With SOGGA, we obtain for a (111) film of Ti6Al2C (about 14 Å thick (on the ordered crystal's own axes)) a magnetization M of 0.03 μB/atom. With PBEsol, we obtain for a zinc-for-indium substitution (Zn_In) (site 2 of 2) in CoIn (space group P6/mmm, hexagonal) (on 1 of 18 sublattice sites) a ΔE_sub of 0.18 eV. Calculations on MgSc2Pt2 (space group P4/mbm) with LDA (remark: doubtful: it includes the strain energy of another functional's geometry) yield an enthalpy of formation of -1.00 eV atom⁻¹. With r²SCAN, we obtain for an arsenic-for-palladium substitution (As_Pd) in MnP-type PdSi (on 1 of 16 sublattice sites) a density of electronic states g(E) within roughly 0.4 eV on either side of the Fermi level of 0.302 states/eV per atom. With r²SCAN, we obtain for a neutral oxygen vacancy defect (Vac_O) in Rb2Cd2OSe2 (space group C2/m, monoclinic) (28-site supercell) an average outward breathing displacement of the defect's nearest neighbours of -0.605 Å and a maximum change in position of a host atom of 0.605 Å. Calculations on Ti4W4Co4NiPt3 (space group Immm) with MACE-MPA-0 (machine-learned potential) yield a shear modulus (VRH average) of 88.76 GPa, an aggregate Young's modulus Y (VRH) of 236.2 GPa, an ω_max(Γ) of the simulation cell of 257.1 cm^-1, an E_mix (ref. TiWCoPt and TiWCoNi, both Pmmm) of 4.306 meV atom⁻¹, a Poisson's ratio νH in the Hill approximation of 0.331 and a longitudinal wave velocity of the polycrystalline aggregate of 5.136 km s⁻¹. With HSE06, we obtain for the (110) B2 GdCu surface (12.2 Å thin film) (remark: doubtful: it includes the strain energy of another functional's geometry) a surface energy of 0.99 J/m2. Calculations on the (110) surface of RhZnSb (space group F-43m) (17.1 Å film) with r²SCAN+D3(BJ) yield a surface energy of 1.32 J/m2. With HSE06, we obtain for the (10-11) AlB2-type MgB2 surface (space group P6/mmm, hexagonal) (6.3 Å thin film) a density of electronic states g(E) within roughly 0.2 eV on either side of the Fermi level of 0.283 states/eV per atom. With r²SCAN+rVV10, we obtain for the (010) MgCdZnTe3 surface (space group Imm2, orthorhombic) (8.9 Å thin film) a calculated E_gap of 2.27 eV. Calculations on Ca2NiSi3 (space group P-62m, hexagonal) with SevenNet-l3i5 (machine-learned potential) yield a volume per atom of 19.2 A^3/atom. Calculations on the (311) IrSn2 surface (space group Fm-3m, cubic) (9.6 Å thin film) with WC yield a vacuum work function of 4.59 eV. With HISS, we obtain for a 2D sheet of ordered Sn0.75Ge0.25SSe an electron affinity of 5.26 eV. Calculations on the (100) TiV2Mn surface (space group Immm, orthorhombic) (8.8 Å thin film) with r²SCAN (remark: doubtful) yield a vacuum work function of 3.77 eV. Calculations on the (11-20) surface of Mg2Zn3Se2Te3 (space group R3m) (8.5 Å film) with HSE06 yield an ionisation energy of 5.99 eV. With v2-sregTM, we obtain for a film with its surfaces parallel to the (11-20) planes of SrAl2H2 (roughly 14 angstroms thick) a vacuum work function of 3.86 eV. Calculations on a neutral hafnium vacancy defect (Vac_Hf) (6-fold site) in Hf3Co3Ga (space group Cmcm, orthorhombic) (42-site supercell) with HSE06 yield a density of electronic states g(E) within roughly 0.4 eV on either side of the Fermi level of 0.486 states/eV per atom. Calculations on an oxygen-for-nitrogen substitution (O_N) in VNCl4 (space group P-1, triclinic) (on 1 of 6 sublattice sites) with rVV10 yield a calculated energy gap between occupied and unoccupied states of 0.272 eV. Calculations on LaSc2Al3 (space group P4/mmm, tetragonal) with r²SCAN+SOC yield a density of electronic states g(E) within roughly 0.2 eV on either side of the Fermi level of 0.488 states/eV per atom. Calculations on the (010) SrZnSn2 surface (space group P2_1/m, monoclinic) (9.0 Å thin film) with BEEF-vdW (remark: doubtful: it includes the strain energy of another functional's geometry) yield a surface energy of 0.48 J/m2. With HSE06, we obtain for the (10-10) FeIrGa surface (space group P-62m, hexagonal) (4.1 Å thin film) a calculated E_gap of 0.00 eV. Calculations on an antimony-for-zinc substitution (Sb_Zn) (site 4 of 5) in ordered Mg0.125Hg0.25Zn0.625S (space group P3m1, trigonal) (on 1 of 15 sublattice sites) with WC (remark: doubtful: it includes the strain energy of another functional's geometry) yield a ΔE_sub of 2.86 eV. With r²SCAN, we obtain for a neutral bismuth vacancy defect (Vac_Bi) in NaGeBiTe3 (space group P3m1, trigonal) (24-site supercell) (remark: doubtful: the moment doesn't fit the electron count, so bands are partly filled on this k-mesh) a calculated widest band gap in the vicinity of the Fermi level of 1.035 eV and a calculated energy gap between occupied and unoccupied states of 0.000 eV. With HSE06, we obtain for a neutral oxygen interstitial (O_i) in Ti6NO2 (space group P-31m, trigonal) (27-site supercell) a density of electronic states g(E) within roughly 0.4 eV on either side of the Fermi level of 0.402 states/eV per atom. With HSE06, we obtain for a neutral lithium vacancy defect (Vac_Li) (site 3 of 5) in Li8TeSe3O16 (space group P2, monoclinic) (28-site supercell) a total magnetic moment per cell of 1 Bohr magnetons. Calculations on the (010) Ca5LaN4 surface (space group C2/m, monoclinic) (7.2 Å thin film) with r²SCAN yield a vacuum work function of 2.26 eV. With MACE-MPA-0 (machine-learned potential), we obtain for neutral antisite indium on the platinum sublattice (In_Pt) (site 2 of 3) in ordered YPt2In0.5Ga1.5 (space group P-4m2, tetragonal) (30-atom cell, μi = μi(pure element)) a formation enthalpy of 1.66 eV. Calculations on a neutral Sb vacancy (site 1 of 3) in B6P2AsSb3 (space group P3m1) (48-atom cell, from the pure elements) with PBEsol yield a formation enthalpy of 4.66 eV. Calculations on a neutral gold vacancy defect (Vac_Au) (next to 4 Ag and 8 Au) in Au2Ag (space group I4_1/amd, tetragonal) (24-site supercell) with r²SCAN yield a density of electronic states g(E) within roughly 0.4 eV on either side of the Fermi level of 0.293 states/eV per atom. Calculations on the (11-20) KIrS2 surface (space group R-3m, rhombohedral) (9.3 Å thin film) with mBEEF (remark: doubtful: it includes the strain energy of another functional's geometry) yield a surface energy of 0.83 J/m2. Calculations on a gallium-for-tin substitution (Ga_Sn) (next to 6 S) in ordered SnS1.2Se0.8 (space group Cm, monoclinic) (on 1 of 10 sublattice sites) with PET-OMat-S+D3(BJ) (machine-learned potential) yield a ΔE_sub of 0.42 eV. With PBEsol, we obtain for the (001) Co4CuSe8 surface (space group F-43m, cubic) (9.8 Å thin film) a density of electronic states g(E) within roughly 0.2 eV on either side of the Fermi level of 0.715 states/eV per atom.